Formula  Space group  Case  Method  Remark  Result
VRh3  Pm-3m  (311) surface, 5.7 Å film  r2SCAN+D3(BJ)  -  E_vac − E_F 4.40 eV
orthorhombic beryllium silicon nitride  #33  In atom occupying a Be lattice site (In_Be), 1 of 8 replaced  PBEsol  -  net spin magnetic moment per cell 1 μ_B; largest on-site spin moment 0.093 μ_B
BiTl2ScS4  #10  neutral S on the Bi site (S_Bi), 32-atom host supercell  GAM  -  calculated width of the largest electronic gap close to E_F 0.766 eV; calculated gap between the highest occupied and lowest unoccupied levels 0.000 eV
MoWTa2Se8  #156  vanadium atom occupying a Ta lattice site (site 2 of 2), 1 of 6 replaced  MACE-MPA-0 (machine-learned potential)  doubtful: it includes the strain energy of another functional's geometry  substitution energy 0.33 eV
CuNiV2(110) slab  #123  7.0 Å thick film  HSE06  doubtful: it includes the strain energy of another functional's geometry  surface energy γ 2.44 J m-2
ordered Sn0.5Ge0.1875Si0.3125  #6  Bi atom occupying a Sn lattice site (Bi_Sn) (site 7 of 8), 1 of 16 replaced  vdW-DF2  -  average DOS within approximately ±0.4 eV of the Fermi level 0.163 states/eV per atom
Al5V  #182  -  MACE-MPA-0 (machine-learned potential)  -  E_form -0.15 eV per atom
antifluorite dimagnesium carbide  -  Se atom occupying a C lattice site (Se_C), 1 of 16 replaced  mBEEF  -  substitution energy 0.26 eV